DFT results

With DFT-r2SCAN, we obtain for the 197Au Mössbauer spectrum of Au2BaGa5 in Immm a gold quadrupole splitting Δ of 0.84 mm/s, an electric field gradient Vzz at Au of 7.86 ×10²¹ V/m² and an EFG asymmetry (Au) of 0.19.
With DFT-r2SCAN, we obtain for the 193Ir Mössbauer spectrum of GaIrMn2 in P4/mmm an iridium quadrupole splitting Δ of -3.72 mm/s, an electric field gradient Vzz at Ir of -24.1 ×10²¹ V/m² and an EFG asymmetry (Ir) of 0.00.
With DFT-r2SCAN, we obtain for the 193Ir Mössbauer spectrum of IrPt2 in I4/mmm an iridium quadrupole splitting Δ of 0.06 mm/s, an electric field gradient Vzz at Ir of 0.41 ×10²¹ V/m² and an EFG asymmetry (Ir) of 0.00.
Calculations on the 197Au Mössbauer spectrum of AgAu2MgSr in I-4m2 with DFT-r2SCAN yield a gold quadrupole splitting Δ of -2.66 mm/s, an electric field gradient Vzz at Au of -24.6 ×10²¹ V/m² and an EFG asymmetry (Au) of 0.35.
Calculations on the 197Au Mössbauer spectrum of AuNiPdSc in I-4m2 with DFT-r2SCAN yield a gold quadrupole splitting Δ of -2.70 mm/s, an electric field gradient Vzz at Au of -25.4 ×10²¹ V/m² and an EFG asymmetry (Au) of 0.00.
Calculations on the 197Au Mössbauer spectrum of Mn2PdAu2 in C2/m with DFT-r2SCAN yield a gold quadrupole splitting Δ of -1.08 mm/s, an electric field gradient Vzz at Au of -10.2 ×10²¹ V/m² and an EFG asymmetry (Au) of 0.07.
Calculations on the 193Ir Mössbauer spectrum of IrMoV6 in Amm2 with DFT-r2SCAN yield an iridium quadrupole splitting Δ of 0.32 mm/s, an electric field gradient Vzz at Ir of 1.92 ×10²¹ V/m² and an EFG asymmetry (Ir) of 0.66.
With DFT-r2SCAN, we obtain for the 193Ir Mössbauer spectrum of IrPd2Ti3 in P4/mmm an iridium quadrupole splitting Δ of 1.11 mm/s, an electric field gradient Vzz at Ir of 7.23 ×10²¹ V/m² and an EFG asymmetry (Ir) of 0.00.
Calculations on the 193Ir Mössbauer spectrum of BaBi12Ir4 in Im-3 with r2SCAN+rVV10 yield an iridium quadrupole splitting Δ of 0.10 mm/s.
With DFT-r2SCAN, we obtain for the 193Ir Mössbauer spectrum of AlInIr2 in P4/mmm an iridium quadrupole splitting Δ of 1.64 mm/s, an electric field gradient Vzz at Ir of 10.6 ×10²¹ V/m² and an EFG asymmetry (Ir) of 0.00.
With DFT-r2SCAN, we obtain for the 197Au Mössbauer spectrum of AgAuPd3Sr in P-6m2 a gold quadrupole splitting Δ of -2.65 mm/s, an electric field gradient Vzz at Au of -25.0 ×10²¹ V/m² and an EFG asymmetry (Au) of 0.00.
Calculations on the 197Au Mössbauer spectrum of AuGa2NiTe4 in I-4 with r2SCAN+rVV10 yield a gold quadrupole splitting Δ of 0.10 mm/s, an electric field gradient Vzz at Au of 0.93 ×10²¹ V/m² and an EFG asymmetry (Au) of 0.52.
With DFT-r2SCAN, we obtain for the 197Au Mössbauer spectrum of AuMg11Sr in C2/m a gold quadrupole splitting Δ of -0.26 mm/s, an electric field gradient Vzz at Au of -2.47 ×10²¹ V/m² and an EFG asymmetry (Au) of 0.16.
Calculations on the 193Ir Mössbauer spectrum of IrNi5Sc6 in Cmmm with DFT-r2SCAN yield an iridium quadrupole splitting Δ of -0.08 mm/s, an electric field gradient Vzz at Ir of -0.52 ×10²¹ V/m² and an EFG asymmetry (Ir) of 0.44.
Calculations on the 193Ir Mössbauer spectrum of AlGaIr4Sc2 in P4/mmm with DFT-r2SCAN yield an iridium quadrupole splitting Δ of 0.14 mm/s, an electric field gradient Vzz at Ir of 0.79 ×10²¹ V/m² and an EFG asymmetry (Ir) of 0.98.
Calculations on the 193Ir Mössbauer spectrum of B2Ir2Mg in I4/mmm with DFT-r2SCAN yield an iridium quadrupole splitting Δ of 5.37 mm/s, an electric field gradient Vzz at Ir of 34.8 ×10²¹ V/m² and an EFG asymmetry (Ir) of 0.00.
With DFT-r2SCAN, we obtain for the 197Au Mössbauer spectrum of Cu2AuGa in P4/mmm a gold quadrupole splitting Δ of -0.94 mm/s, an electric field gradient Vzz at Au of -8.86 ×10²¹ V/m² and an EFG asymmetry (Au) of 0.00.
Calculations on the 197Au Mössbauer spectrum of Au2In2Se3S in C2 with r2SCAN+rVV10 yield a gold quadrupole splitting Δ of -4.32 mm/s, an electric field gradient Vzz at Au of -40.3 ×10²¹ V/m² and an EFG asymmetry (Au) of 0.26.
Calculations on the 193Ir Mössbauer spectrum of Ir3Y7 in P6_3mc with DFT-r2SCAN yield an iridium quadrupole splitting Δ of 3.32 mm/s, an electric field gradient Vzz at Ir of 20.3 ×10²¹ V/m² and an EFG asymmetry (Ir) of 0.60.
With DFT-r2SCAN, we obtain for the 193Ir Mössbauer spectrum of GaIr2Nb2Sb in I-42d an iridium quadrupole splitting Δ of -1.84 mm/s, an electric field gradient Vzz at Ir of -10.6 ×10²¹ V/m² and an EFG asymmetry (Ir) of 0.90.
Calculations on the 193Ir Mössbauer spectrum of Ga2InIr in Cmcm with DFT-r2SCAN yield an iridium quadrupole splitting Δ of -2.92 mm/s, an electric field gradient Vzz at Ir of -17.4 ×10²¹ V/m² and an EFG asymmetry (Ir) of 0.73.
Calculations on the 197Au Mössbauer spectrum of Rh5AuZn6 in Immm with DFT-r2SCAN yield a gold quadrupole splitting Δ of -0.52 mm/s, an electric field gradient Vzz at Au of -4.58 ×10²¹ V/m² and an EFG asymmetry (Au) of 0.67.
With DFT-r2SCAN, we obtain for the 197Au Mössbauer spectrum of AuNb3V8 in P3m1 a gold quadrupole splitting Δ of 0.29 mm/s, an electric field gradient Vzz at Au of 2.78 ×10²¹ V/m² and an EFG asymmetry (Au) of 0.00.
Calculations on the 197Au Mössbauer spectrum of BaAuIn2Sn in I4mm with DFT-r2SCAN yield a gold quadrupole splitting Δ of -0.67 mm/s, an electric field gradient Vzz at Au of -6.33 ×10²¹ V/m² and an EFG asymmetry (Au) of 0.00.
Calculations on the 193Ir Mössbauer spectrum of SrIrPdAl2 in P4/nmm with DFT-r2SCAN yield an iridium quadrupole splitting Δ of -1.72 mm/s, an electric field gradient Vzz at Ir of -11.2 ×10²¹ V/m² and an EFG asymmetry (Ir) of 0.00.
Calculations on the 193Ir Mössbauer spectrum of Co5IrTi6 in Immm with DFT-r2SCAN yield an iridium quadrupole splitting Δ of -0.51 mm/s, an electric field gradient Vzz at Ir of -3.07 ×10²¹ V/m² and an EFG asymmetry (Ir) of 0.71.
Calculations on the 193Ir Mössbauer spectrum of AgBa2IrN in P4/mmm with r2SCAN+rVV10 yield an iridium quadrupole splitting Δ of -8.95 mm/s, an electric field gradient Vzz at Ir of -58.0 ×10²¹ V/m² and an EFG asymmetry (Ir) of 0.00.
Calculations on the 193Ir Mössbauer spectrum of IrTa8 in I4/mmm with DFT-r2SCAN yield an iridium quadrupole splitting Δ of 4.42 mm/s, an electric field gradient Vzz at Ir of 28.7 ×10²¹ V/m² and an EFG asymmetry (Ir) of 0.00.
Calculations on the 197Au Mössbauer spectrum of AuLa2Te4 in P2_1/m with r2SCAN+rVV10 yield a gold quadrupole splitting Δ of 1.75 mm/s, an electric field gradient Vzz at Au of 16.1 ×10²¹ V/m² and an EFG asymmetry (Au) of 0.41.
With r2SCAN+rVV10, we obtain for the 197Au Mössbauer spectrum of AuBrCs2I6 in I4/mmm a gold quadrupole splitting Δ of 1.22 mm/s, an electric field gradient Vzz at Au of 11.5 ×10²¹ V/m² and an EFG asymmetry (Au) of 0.00.
With DFT-r2SCAN, we obtain for the 193Ir Mössbauer spectrum of Cu4IrZr5 in P4/mmm an iridium quadrupole splitting Δ of -1.85 mm/s, an electric field gradient Vzz at Ir of -12.0 ×10²¹ V/m² and an EFG asymmetry (Ir) of 0.00.
Calculations on the 193Ir Mössbauer spectrum of IrNiTa2 in P4/mmm with DFT-r2SCAN yield an iridium quadrupole splitting Δ of -1.66 mm/s, an electric field gradient Vzz at Ir of -10.7 ×10²¹ V/m² and an EFG asymmetry (Ir) of 0.00.